First-principles data

Calculations on Zr10AlCd6Sn [P-31m] with DFT (PBEsol) yield a formation energy of -0.16 eV per atom.
Calculations on MgB2H8 [No. 164] with DFT (PBEsol) (remark: doubtful: it includes the strain energy of another functional's geometry) yield a formation energy of -0.08 eV per atom.
With PET-OMat-S (machine-learned potential), we obtain for MoNbS4 [No. 187] (remark: doubtful: it includes the strain energy of another functional's geometry) a formation energy of -0.93 eV per atom.
With WC, we obtain for Pt2Ru2GeSi3 [Pm] a formation energy of -0.59 eV per atom.
Calculations on double perovskite MoZnBa2O6 with r2SCAN meta-GGA yield a formation energy of -2.59 eV per atom.
With DFT-LDA, we obtain for ordered Sc0.5Ga0.5N [No. 156] a formation energy of -1.36 eV per atom.
Calculations on ordered W0.5Mo0.5 [No. 65] with SCAN yield a formation energy of -0.01 eV per atom.
Calculations on hafnium mononitride (HfN) [No. 187] with r2SCAN meta-GGA (remark: doubtful: it includes the strain energy of another functional's geometry) yield a formation energy of -1.48 eV per atom. In the lab, HfN (Fm-3m) shows a formation enthalpy of -369.3 kJ/mol (298 K).
With AM05, we obtain for InGaY2N4 [No. 119] (remark: doubtful: it includes the strain energy of another functional's geometry) a formation energy of -0.75 eV per atom.
With DFT-LDA, we obtain for V3Sb2 [No. 166] (remark: doubtful: it includes the strain energy of another functional's geometry) a formation energy of -0.16 eV per atom.
Calculations on Pt2Mg [No. 227] with PET-OMAD-S (machine-learned potential) yield a formation energy of -0.56 eV per atom.
Calculations on BiInCo3Ag [No. 187] with PET-OMat-S (machine-learned potential) yield a formation energy of 0.48 eV per atom.